Within PBE0-D3(BJ)/SMD//B3LYP-D4, the aqueous cleavage of the Mo-O bond of MoO2(OH)-OMoO2OH (a cluster model of MoO3) by HBr (3 further explicit waters, etchant at 1 mol/L, its parts already together, a path on which the metal first binds the new group) (remark: this method missed its lab check; the vibrations don't confirm a saddle; includes the metal's uptake of water; the metal may hold too few waters; forms with a further bridge, which can be much lower, were left out) is found to have a Gibbs energy of the second transition state relative to the separated reactants (Mo-O breaks, 25 °C) of 34.4 kJ/mol.
Within LC-ωPBE-D3(BJ)/SMD//B3LYP-D4, Si–O cleavage by HF at Si(OH)2-O in the Si(OH)2O(SiH2O)2 ring (strained-SiO2 cluster model, aqueous) (with 3 extra explicit water molecules and 1 M etchant, via an associative route) (remark: this method missed its lab check; in ωB97M-V/SMD it lies below a neighboring minimum, so is no barrier from that side) is found to have a Gibbs energy of the second transition state relative to the separated reactants (Si-O breaks and H transfer, 25 °C) of 45.7 kJ/mol.
Within r2SCAN-D4/SMD//B3LYP-D4, the aqueous cleavage of the Ge-H bond of GeH(GeH3)2-H (a cluster model of germanium) by water (helped by ethylenediamine) (with 3 extra explicit water molecules and 1 M etchant, via an associative route) (remark: this method missed its lab check; no saddle was found, so a constrained structure stands in for it) is found to have a Gibbs energy of the second transition state relative to the separated reactants (Ge-H breaks, 25 °C) of 145.2 kJ/mol.
Within ωB97M-V/C-PCM//B3LYP-D4, the splitting by F⁻, with water as the solvent, of the Nb–N bond in the NbO(OH)2-NHNbO(OH)2 cluster used to model the oxidised surface of a nitride of niobium (3 extra explicit H2O, [etchant] = 1 M, incoming ligand coordinates to the metal first) (remark: this method missed its lab check; the vibrations don't confirm a saddle; includes the metal's uptake of water; the metal may hold too few waters; forms with a further bridge, which can be much lower, were left out) is found to have a Gibbs energy of the second transition state relative to the separated reactants (Nb-N breaks, 25 °C) of -68.0 kJ/mol.